Computed values

[DFT-PBE] Rb4P3Br3 in Cm: mean distance from the Rb site to its first shell of neighbours = 3.537 Å
[DFT-PBEsol] Rb4Sb3Br3 in Cm: mean distance from the Rb site to its first shell of neighbours = 3.272 Å